Within r²SCAN on r²SCAN+rVV10 geometries, Si substituting for Al at the 180° domain wall on (10-10) in wurtzite AlN (the zigzag inversion boundary IDB*, charge +1, one defect per 93 Å² of wall, wall moving held flat) (remark: not checked against measurements; uncorrected for its images' field, which can attract the wall) is found to have a barrier to the wall stepping through the defect in the more favourable direction of 3.601 eV, a ΔE‡ of the domain-wall step through the defect, harder direction of 3.733 eV, a maximum cumulative energy rise as the domain wall passes the defect, easier direction of 3.640 eV and a highest overall energy barrier for domain-wall motion past the defect in the harder direction of 3.733 eV.
Within one-shot HSE06 on r²SCAN+rVV10 orbitals and geometries, a substrate-free alpha-Al2O3 film (R-3c corundum) with (11-20) orientation and 6 layers of cations (indexed on a 4.8 × 4.8 × 13.0 Å cell, with 2 NH3 taken up on each face per 36 Å² cell) (remark: not checked against measurements; the lowest empty level may be a vacuum state; sensitive to the arrangement of H; the k-mesh can miss a band edge) is found to have an average electron affinity (EA) of the top and bottom surfaces of 0.58 eV and a computed electronic band gap (counting any surface states) of 5.19 eV.
Within r²SCAN+rVV10, the reaction Si(nPr)Cl3 → SiC3H7* + Cl* + Cl* + Cl* (Si(nPr)Cl3 = trichloro(propyl)silane) on bare tungsten(110) (1.13 nm² cell) (remark: not checked against measurements) is found to have an annealed-surface reaction energy, separated reactants to adsorbed products of -5.73 eV.
Within detailed balance with unit sticking on optB88-vdW//rev-vdW-DF2, CH3Cl surface species on a NbSi2(10-12) slab with silicon termination (remark: the same calculation in rev-vdW-DF2 missed its lab check on binding energies) is found to have a log10 k_des(200 °C) in s⁻¹ of 11.3, a log10 k_des(300 °C) in s⁻¹ of 11.9 and a log10 k_des(400 °C) in s⁻¹ of 12.3.
An O atom (bonded to 2 Ga and 1 Zn; 3.82 Å from the defect) at an O vacancy holding one H (charge +1; as H on metal; the missing O was bonded to 3 Ga; nearest metals Ga at 1.9 Å, Ga at 2.3 Å, Ga at 2.3 Å, Zn at 2.5 Å and Ga at 3.4 Å) in amorphous oxide with a metal composition of In:Ga:Zn = 1:2:1 was studied in r²SCAN (remark: such values missed their lab check; a learned potential made the glass), where its ¹⁷O QCC (C_Q) equals 4.84 MHz and its EFG tensor asymmetry equals 0.50.
Within ωB97M-V//ωB97X-D3(BJ), the gas-phase dissociation Mg(OEt)2 → Mg(OEt) + OEt (remark: not checked against measurements; a structure keeps a stray imaginary mode) is found to have a ΔE_diss(0 K) of 4.02 eV.
Within r²SCAN+rVV10, the reaction Ga(CH3)3(g) → Ga(CH3)2* + CH3* (dissociative adsorption; Ga(CH3)2 goes to the N atom and CH3 to the Ga atom) at two bonded surface atoms (bare Ga and bare N) on clean GaN(10-10) surface under −3.0% in-plane strain (1.24 nm² cell) (remark: this method missed its lab check on barriers; no saddle was found; the barrier from the intact adsorbed state is unknown) is found to have an activation energy from the start of the reaction path of 0.00 eV.
Within LAK on r²SCAN geometries, a Ga atom (bonded to 4 O; 3.58 Å from the defect) at an O vacancy holding two H (charge +2; as one H on metal and a hydroxyl; the missing O was bonded to 2 Ga and 1 Zn; nearest metals Ga at 1.7 Å, Zn at 1.9 Å, Ga at 2.5 Å, Ga at 3.1 Å and In at 3.5 Å) in amorphous oxide with a metal composition of In:Ga:Zn = 1:3:2 (remark: such values missed their lab check; a learned potential made the glass) is found to have a C_Q(⁷¹Ga) of 17.1 MHz.
Within HSE06 on r²SCAN geometries, a Zn atom (neighbours O at 1.96, 1.99, 2.01 and 2.03 Å; H at 1.79 Å; nearest metal Ga at 3.06 Å; 1.79 Å from the defect) at interstitial H (charge 0; as H on metal; nearest metals Zn at 1.8 Å, Ga at 2.3 Å, Zn at 2.4 Å, Ga at 2.5 Å and Ga at 3.3 Å) in amorphous InGaZnO4 generated with a cooling rate of 270 K/ps (remark: a learned potential made the glass; the structure isn't a minimum in HSE06; this form is never the stable one in HSE06) is found to have a local s spin magnetization inside the PAW sphere of -0.001 electrons, an α minus β p-electron population in the atom's PAW sphere of 0.011 electrons and an atomic d spin population ρd within the PAW radius of 0.048 electrons.
the gas-phase reaction [BF3]2 → 2 BF3 was studied in ωB97M-V//PBE0-D3(BJ) (remark: not checked against measurements; the dimer is a loose pair), where its dissociation enthalpy at 298 K equals 4.9 kJ/mol, its ΔrG (298 K, 1 bar) equals -27 kJ/mol, its ΔrG (500 K, 1 bar) equals -54 kJ/mol and its ΔrG (700 K, 1 bar) equals -80 kJ/mol.
the H-decorated N_O defect in the near-interface region of a-Al2O3 on bixbyite In2O3(001) (7.2 Å into the bixbyite In2O3 from interface 1) was studied in r²SCAN (remark: one site in one model; includes a wider rearrangement of the stack; the passivant doesn't stay bonded at the defect; not checked against measurements), where its hydrogen binding energy (positive when bound, relative to the free atom) for a charge-conserving reaction at q = +3 equals 3.71 eV and its energy gained by binding a free H atom with the Fermi level at the top of the valence band of bixbyite In2O3 equals 3.71 eV.
Within optB88-vdW//r²SCAN+rVV10, the reaction Ru(EtCp)2 → Ru(EtCp)* + EtCp* (Ru(EtCp)2 = bis(ethylcyclopentadienyl)ruthenium) on bare Ru(0001) (1.01 nm² cell) (remark: r2SCAN+rVV10 missed its lab check on barriers; a higher saddle may lie on the way; a structure isn't fully relaxed; crowded by its periodic images; the adsorbed molecule has a nearly broken bond) is found to have an activation barrier from the adsorbed state of 1.47 eV.
Al2Pd (Fm-3m) was studied in r²SCAN, where its lattice parameter along the a axis equals 5.903 Å.
Within r²SCAN+rVV10, the fluorinated wurtzite ZnO(0001) surface with an initial bridging F coverage of 5.6 nm⁻² and 3.7 O atoms per nm² each replaced by 2 F atoms (1.08 nm² cell) (remark: from a provisional projection; the polar slab has an unscreened field) is found to have an initial average ICOHP of the back bonds to fluorine and oxygen left intact by the modification, for surface zinc that binds 1 of the introduced fluorine atoms of -1.98 eV and an average ICOHP of intact back bonds to F and O after modification, for surface Zn bonded to 1 added F of -2.06 eV.
Ni2BaSi2 (Cmcm) (r2SCAN structure, axes b < a < c) was studied in HSE06 + Boltzmann transport with a constant mean free path (remark: the same calculation in r2SCAN missed its lab check; the mean Hall coefficient's sign depends on the scattering that is assumed), where its normal Hall coefficient at 295 K (low field along a, negative for n-type conduction) equals 1.45 ×10⁻¹⁰ m³/C, its ordinary Hall effect (OHE) coefficient in a weak b-axis magnetic field at 295 K (negative for electrons) equals 5.46 ×10⁻¹⁰ m³/C, its RH (ordinary, B → 0, B ∥ c, T = 295 K, negative if electron-like) equals -7.01 ×10⁻¹⁰ m³/C and its ordinary Hall coefficient R0 in the weak-field limit at 295 K, averaged over directions (negative for electron-like carriers) equals -0.035 ×10⁻¹⁰ m³/C.
Within r²SCAN+rVV10, the reaction 1/2 Br2(g) → Br(surface) on platinum (111) surface, bare before adsorption, with 5.0 × 10¹⁴ Br atoms/cm² adsorbed (0.80 nm² cell) (remark: this method missed its lab check; r2SCAN+rVV10's magnetism here may be an artefact) is found to have an average ΔE of reaction over the coverage range from zero to the present coverage of -1.63 eV and an average reaction energy from 3.7 per nm² to this coverage of -1.46 eV.